r2SCAN+rVV10 predicts that the band of the O-H stretch of hydrogen-bonded OH bonded to Si (the higher in wavenumber of 2 such; one mode per cell) at the reacting site after the step O-Ru(EtCp)* + N2H4 → O-Ru(NHNH2)* + EtCpH (earlier: Ru(EtCp)(dmpd) binds at O-H and loses dmpd as Hdmpd; dmpd = 2,4-dimethylpentadienyl) on α-cristobalite SiO2(101) with 4.9 single silanols per nm² (1.6 nm² cell) (remark: such values missed their lab check in r2SCAN+rVV10; the product may have lower forms; rough for a hydrogen-bonded group) has an anharmonic wavenumber ν̃_anh (Morse approximation) of 3294 cm^-1.